crystal	space group	functional	remark	result
LiS2Y	R-3m, no. 166	r²SCAN	-	Voigt–Reuss–Hill shear modulus 30.93 GPa; E_VRH 77.21 GPa; polycrystalline Poisson's ratio ν (Hill average) 0.248; longitudinal wave speed cL in a polycrystal 5.329 km/s; transverse sound velocity vt of the polycrystalline aggregate 3.084 km/s; elastic Debye temperature θD 372.9 K
Ge3Mn4SiSr2	Amm2, no. 38	GGA-PBEsol	doubtful: it relaxed to a cell whose proportions differ from the given one's by over 8%	B0 79 GPa